| compound | symmetry | method | refractive index for 589 nm light polarised parallel to the a-axis | refractive index n along [010] at λ = 589 nm | RI at 589 nm (along c) |
|---|---|---|---|---|---|
| HgCd₂Te₂Se | Cmc2₁ | r2SCAN+rVV10 shifted to the HSE06 gap | 3.04 | 2.99 | 3.01 |